Computed values

Q: What does PBE+U give for Hf2TiVO8 in Cm (-2.25% uniaxial strain along [001])?
A: The magnetic moment is 0.08 μB/atom.

Task: estimate the DFT (PBEsol) result for NdGa3 in Pm-3m, cubic (-0.8% biaxial strain in the (001) plane).
Answer: magnetic moment 0.00 μB/atom